crystal & space group & case & functional & remark & substitution energy [eV] \\
\hline
φ-AgIn2 & - & substitutional Lu on the In site, 1 of 16 replaced & DFT-PBEsol & - & -0.86 \\
orthorhombic CsRbAuP & Amm2 & substitutional Te on the P site (6-fold site), 1 of 8 replaced & DFT-PBEsol & doubtful & -0.05 \\
gamma2-Mn5Al8 & R3m & Zn substituting for Mn (next to 6 Al and 6 Mn), 1 in 10 & DFT-HSE06 & doubtful: it includes the strain energy of another functional's geometry & -0.36 \\
tetragonal Y2RuIr3Si4 & P-4m2 & substitutional Ge on the Si site (site 2 of 3), 1 of 16 replaced & DFT-HSE06 & - & 0.66 \\
geikielite (MgTiO3) & - & substitutional Pd on the Mg site, 1 of 8 replaced & r2SCAN+D3(BJ) & - & 6.29 \\
monoclinic Ge3S2Se & P21/m & substitutional Te on the S site (site 2 of 2), 1 of 8 replaced & DFT (LDA) & doubtful: it includes the strain energy of another functional's geometry & 0.86 \\
ThMn12-type Be12Ti & - & substitutional Mg on the Ti site, 1 of 4 replaced & DFT-r2SCAN & - & 2.50 \\
monoclinic NbPt3 & P21/m & substitutional Bi on the Nb site (site 2 of 2), 1 of 8 replaced & DFT-r2SCAN & - & 3.18 \\
SrPd12 & Immm & Cd substituting for Pd (site 2 of 3), 1 in 24 & DFT-PBEsol & doubtful: it relaxed to a cell whose proportions differ from the given one's by over 8% & -1.27 \\
tetragonal Al4AsSb3 & I-42m & substitutional Zn on the Al site (site 1 of 2), 1 of 16 replaced & LAK & doubtful: it includes the strain energy of another functional's geometry & 0.71 \\
tetragonal CsZn4P3 & P4/mmm & substitutional K on the Cs site, 1 of 4 replaced & vdW-DF3-opt1 & doubtful: it includes the strain energy of another functional's geometry & 0.31 \\
wolframite NiWO4 & - & substitutional Fe on the Ni site, 1 of 4 replaced & DFT-PBEsol & doubtful & -0.69 \\
monoclinic CaMg2Co9 & C2/m & substitutional Zn on the Mg site, 1 of 6 replaced & DFT-r2SCAN & - & 0.29 \\
monoclinic Ga4Al4AsSb7 & Cm & substitutional Mg on the Al site (site 4 of 4), 1 of 12 replaced & DFT-PBEsol & - & 0.19 \\
kesterite Cu2ZnGeS4 & I-4 & Mn substituting for Zn, 1 in 5 & DFT (LDA) & doubtful: it includes the strain energy of another functional's geometry & 1.26 \\
hexagonal MoTe2 & - & substitutional K on the Mo site, 1 of 8 replaced & DFT-HSE06 & doubtful: it includes the strain energy of another functional's geometry & 4.19 \\
trigonal MgZn2O3 & P3m1 & substitutional Ga on the Zn site (site 4 of 4), 1 of 16 replaced & PET-OMat-S (machine-learned potential) & - & -0.14 \\
Zn2SeTe & Cm & Br substituting for Te (site 2 of 3), 1 in 9 & PET-OMAD-S (machine-learned potential) & - & -0.08 \\
orthorhombic Ba3SiO & Imma & substitutional H on the O site, 1 of 6 replaced & DFT-HSE06 & - & 4.99 \\
hexagonal ScRh6P4 & P-6 & substitutional Pt on the Rh site (11-fold site), 1 of 18 replaced & PET-OMAD-S (machine-learned potential) & doubtful & 0.72 \\
rhombohedral Ba8Pd3Cu & R-3m & substitutional In on the Pd site, 1 of 6 replaced & DFT-PBEsol & - & 1.27 \\
monoclinic W2P3 & C2/m & substitutional S on the P site (site 1 of 3), 1 of 18 replaced & DFT-r2SCAN & - & -0.38 \\
rhombohedral beta-CuCNS & - & substitutional Sb on the S site, 1 of 8 replaced & DFT (LDA) & doubtful: it includes the strain energy of another functional's geometry & 2.23 \\
cubic Laves phase YbAl2 & - & substitutional Si on the Al site, 1 of 16 replaced & MACE-MPA-0 (machine-learned potential) & - & -0.14 \\